DFT results

When Zn6 cluster adsorbed on clean RuO2(110) (lowest heaped or upright form) is calculated with PBEsol (remark: the slab's magnetism may be an artefact), the shortest Zn-Zn distance in the cluster is 2.37 Å, the shortest bond length to surface O is 1.88 Å, the Bader net charge on the supported cluster (positive = electron-deficient) is 2.44 e, the total Hirshfeld spin moment of the cluster is 0.0 μB and the adhesion energy of the cluster to the support, without cluster relaxation energy (positive = attractive) is 7.88 eV.
We ran r2SCAN on Ni on Co's site near Co on Si's site in CoSi2 (cobalt disilicide) [Fm-3m, cubic] and found that its off-site displacement of Ni relative to the nearest Co site of the defect-free lattice is 0.00 Å.
When the aqueous cleavage of the Ta-O bond of TaO(OH)2-OTaO(OH)2 (a cluster model of Ta2O5) by acid hydrolysis with H3O⁺ (4 further explicit waters, etchant at 1 mol/L, hydrolysis) is calculated with ωB97M-V/SMD//B3LYP-D4 (remark: this method missed its lab check; includes the metal's uptake of water; the metal may hold too few waters; forms with a further bridge, which can be much lower, were left out), the reactant complex (RC) electronic energy relative to infinitely separated reactants is -184.0 kJ/mol, the E_el(TS) − ΣE_el(isolated reactants) for Ta–O cleavage is -118.8 kJ/mol and the ΔE_elec of the product complex vs. separated reactants is -144.9 kJ/mol.
When an O atom (bonded to 2 In and 2 Ga; 3.86 Å from the defect) at an O vacancy (charge +2; the missing O was bonded to 1 In and 2 Ga; nearest metals Ga at 2.1 Å, Ga at 2.2 Å, In at 2.3 Å, Ga at 3.2 Å and In at 3.5 Å) in amorphous InGaO_x (In/Ga = 2/1) is calculated with r2SCAN (remark: such values missed their lab check; a learned potential made the glass), the C_Q(¹⁷O) is -2.20 MHz and the electric-field-gradient (EFG) asymmetry η is 0.62.
When an H atom (neighbours Ga at 1.53 Å (which has 3 O), Zn at 2.17 Å (5 O); nearest O at 2.43 and 2.62 Å) at interstitial H (charge -1; as H on metal; nearest metals Ga at 1.5 Å, Zn at 2.2 Å, Ga at 2.7 Å, Ga at 3.0 Å and Ga at 3.3 Å) in amorphous GaZnO_x (Ga/Zn = 5/1) is calculated with LAK on r²SCAN geometries (remark: such values missed their lab check, which had only other elements; a learned potential made the glass; usually not the lowest form at this charge; includes a lasting rearrangement of the glass), the ²H quadrupole coupling constant C_Q is 0.090 MHz and the electric-field-gradient (EFG) asymmetry η is 0.10.
When the gas-phase proton-transfer reaction Mo(NH2)2Cl2 + NH3 → Mo(NH2)3Cl + HCl is calculated with PW6B95-D3(BJ)//ωB97X-D3(BJ) (remark: the same calculation in ωB97M-V missed its lab check on transition metals' reaction enthalpies), the Δ_rH(298 K) is 77.8 kJ/mol.
When a free-standing (111) slab, 1.85 nm thick, of TiAl (titanium aluminide) [P4/mmm, tetragonal] (indices of the four-atom cell, 8 atomic layers) is calculated with RPBE on rescaled r²SCAN geometries (remark: this method missed its lab check on elements' work functions), the electron work function is 4.19 eV.
When an S atom (bonded to C, and to Ti of the surface) of intact adsorbed COS on clean TiN(100) slab (coverage 0.86 per nm²) is calculated with RPBE ΔSCF on r²SCAN+rVV10 geometries (remark: not checked against measurements), the BE(S 2p3/2) + Φ(adsorbate-free surface) − BE(S 2p3/2, S bonded to C in COS gas) is -6.10 eV.
We ran optB88-vdW//rev-vdW-DF2 on SiCl4 adsorbed at 2.9 CH2CHCH2 nm⁻² precoverage on the Ni-terminated δ-Ni2Si(100) surface (axes b<a<c) (1.05 nm² cell) (remark: the same calculation in rev-vdW-DF2 missed its lab check on clean surfaces) and found that its adsorption energy ΔE_ads (exothermic negative) is -0.65 eV.
We ran RPBE on diffusion of Ge along the Σ11 (113)[1-10] symmetric tilt GB in fcc Rh (remark: the same calculation in r2SCAN missed its lab check) and found that its ΔE_sub of Ge relative to the most stable Ge state there is 0.00 eV, its E(Ge_Rh + V_Rh pair) − E(most stable Ge state there) is 1.21 eV and its energy of interstitial or interstitialcy Ge above the most favourable Ge configuration there is 1.97 eV.
We ran HSE06 on r²SCAN geometries on an O atom (bonded to 3 In and 1 Zn; 2.68 Å from the defect) at interstitial H (charge -1; as H on metal; nearest metals In at 1.9 Å, In at 2.1 Å, Zn at 2.7 Å, Zn at 2.9 Å and In at 3.1 Å) in a-InGaZnO (In:Ga:Zn = 5:1:6) (remark: such values missed their lab check; a learned potential made the glass; usually not the lowest form at this charge) and found that its C_Q(¹⁷O) is -1.31 MHz.
When ClF3 adsorbed on fluorinated rutile SnO2(110), with 4.7 terminal F and 4.7 bridging F per nm² (coverage 0.78 per nm², intact) is calculated with r²SCAN+rVV10, the deformation energy of the surface is 0.91 eV, the adsorbate contribution to the deformation energy is 0.51 eV, the interaction energy between the distorted adsorbate and distorted surface is -1.95 eV, the change in nonlocal dispersion energy on adsorption is -0.25 eV, the zero-point energy change upon adsorption (ΔZPE) is 0.04 eV and the ω_max of the adsorbate (harmonic) is 744 1/cm.
We ran HISS on an O dangling bond (backed by one Si) with added F near the interface of SiO2 on the polar faces of 4H-SiC (3.3 Å into the amorphous SiO2 from interface 1, the Si face, (0001), of 4H-SiC against SiO2) (remark: one site in one model; a metastable level in HSE06; a lower structure may be missing; the passivant doesn't stay bonded at the defect; the defect moves or rebonds away from this site; a nearby site is lower; a lower state of another sort isn't counted; its depth differs with its charge; the same calculation in HSE06 missed its lab check) and found that its trap energy E_T − E_V for the +1/0 transition, with E_V of 4H-SiC is 1.73 eV and its trap energy E_T − E_V for the 0/-1 transition, with E_V of 4H-SiC is 1.70 eV.
When the gas-phase reaction of the rhodium amidinate complex Rh(Me-amd)(CO)2 with NH2 to form Rh(CH3NC(CH3)NCH2)(CO)2 and NH3 (Me-amd: N,N'-dimethylacetamidinate) is calculated with transition-state theory with Eckart tunneling on PBE0-D3(BJ)//ωB97X-D3(BJ) (remark: not checked against measurements; overstated, as the saddle lies below the reactants), the log10 of the high-pressure-limit rate constant (cm³ molecule⁻¹ s⁻¹) at 100 °C is -11.4, the log10 of the high-pressure-limit rate constant (cm³ molecule⁻¹ s⁻¹) at 200 °C is -12.0, the log10 of the high-pressure-limit rate constant (cm³ molecule⁻¹ s⁻¹) at 300 °C is -12.4 and the log10 of the high-pressure-limit rate constant (cm³ molecule⁻¹ s⁻¹) at 400 °C is -12.6.
When Mg on Zr's site next to N on O's site in monoclinic ZrO2 [P21/c] (charge 0, spin 1/2, on the O site with 3 Zr at a mean 2.09 Å, about C1 symmetry, nucleus: Zr with 6 O at 2.05 to 2.31 Å and 1 N at 2.26 Å, 2.26 Å from the atom with the most spin) is calculated with r²SCAN on HSE06 geometries (remark: the isotropic part is numerically unsure by about 3 MHz; the isotropic part lacks core polarization; in a test radical the isotropic part was over 25% off the all-electron value), the isotropic component of the ⁹¹Zr hyperfine tensor is 14.5 MHz.
We ran r2SCAN on an O-vacancy defect close to the HfO2-on-InP(001) interface (InP termination: In) (3.3 Å into the amorphous HfO2 from interface 1, the upper cation-terminated (001) face of InP against HfO2, at a site bonded to 4 Hf, Fermi level at the VBM of InP, against O2 molecules) (remark: one site in one model; not checked against measurements) and found that its formation energy, charge state +1 is 4.59 eV and its formation energy, charge state 0 is 6.31 eV.
We ran rev-vdW-DF2 on the net deposition reaction 5 Ti(N(CH3)2)4(gas) + 2 Si2Cl6(gas) = Ti5Si4(solid) + 20 CH3NCH2(gas) + 4 H2(gas) + 12 HCl(gas) (remark: this method missed its lab check, putting depositions too far uphill) and found that its electronic reaction energy ΔE_r is 34.58 eV, its thermodynamic driving force as ΔG of reaction at 200 °C, each gas at 1 bar is 11.44 eV, its thermodynamic driving force as ΔG of reaction at 300 °C, each gas at 1 bar is 7.32 eV and its thermodynamic driving force as ΔG of reaction at 400 °C, each gas at 1 bar is 3.20 eV.
We ran r²SCAN ΔSCF on r²SCAN+rVV10 geometries on a surface O atom (bonded to 2 Hf, and to Ga of the adsorbate; level with the adsorbate-free surface's top heavy atom) beside the adsorbed product of the step GaEt3 → GaEt2* + Et* on clean monoclinic HfO2(-111) surface (coverage 0.76 per nm²) (remark: its lab check passed, but had no case like this; the product may have lower forms) and found that its O 1s binding energy (referenced to the vacuum level of the adsorbate-free surface, calibrated to one measured line) is 534.85 eV, its O 1s CLS relative to the substrate component is -0.64 eV, its initial-state term of ΔE_B(O 1s) relative to the substrate line is -0.78 eV and its screening component of the substrate-referenced oxygen 1s binding-energy shift is 0.14 eV.
We ran r2SCAN on Hf on Ge's site next to P on Ge's site in α-quartz GeO2 [P3121] (charge +1, atom: O with 1 P at 1.52 Å and 1 Hf at 2.01 Å, 1.5 Å from the defect) and found that its O Bader charge q (ground state) is -1.46 e and its O Bader charge variation ΔQ with respect to the perfect lattice is -0.20 e.
We ran DD-RSH-CAM on a bismuth atom occupying an arsenic lattice site (BiAs) in In3AlAs4 [P-43m, cubic] (an ordered alloy) and found that its sole stable charge state is 0.00 e.
When a Si dangling bond (backed by two Si and one Ge, a centre of the Pb family) near the interface of SiO2 on strained Si0.5Ge0.5(001), lattice-matched in-plane to Si (0.9 Å into the Si0.5Ge0.5 from interface 1, total charge 0, reaction: Si-H → H in one of that atom's back bonds) is calculated with RPBE + transition-state theory with a kT/h prefactor (remark: one path at one site in one model; the same calculation in HSE06 missed its lab check), the lg(k_f/s⁻¹), ZPE-corrected, at 125 °C is -7.1 and the lg(k_f/s⁻¹), ZPE-corrected, at 400 °C is 1.3.
We ran ωB97M-V/SMD//B3LYP-D4 on In(OH)2(H2O)–PH2 + H3O⁺(aq) (In–P acid hydrolysis, InP cluster model) (no further explicit waters, etchant at 1 mol/L, hydrolysis) (remark: this method missed its lab check; the metal has fewer neighbors than in many solids, so may react far more easily than its film; the metal may hold too few waters; with so few waters the barrier may be far off; ωB97M-V's barriers on metals are below measured ones) and found that its activation free energy at 25 °C (largest rise from the reactants or any earlier minimum) is 117.0 kJ/mol and its per-bond log10 TST rate (rate in s⁻¹) for 1 M etchant at T = 25 °C is -7.7.
We ran LAK on r²SCAN geometries on the metal atom (of those within 4 Å) whose 1s level changes most at an O vacancy (charge +2) in amorphous InGaO_x (In/Ga = 3/1) (remark: such values missed their lab check, which had only other elements; a learned potential made the glass; some sites aren't minima in HSE06; some sites include a lasting rearrangement of the glass) and found that its absolute value of C_Q(¹¹⁵In), averaged over the 5 sites with 6-fold oxygen coordination is 184 MHz.
When monoclinic (P21/c) HfO2 with La on 6.25% of the cation sites and compensating vacancies on 1.56% of the O sites, with the dopants filling adjacent cation planes in turn, normal to the polar phase's c axis (stress-free, Hf30La2O63 cell) is calculated with LDA, the mean static k value at fixed strain is 17.9, the smallest eigenvalue of the static ε_r tensor at zero strain change is 14.9, the middle eigenvalue of the static dielectric tensor at fixed strain is 18.6 and the highest principal static k value at fixed strain is 20.3.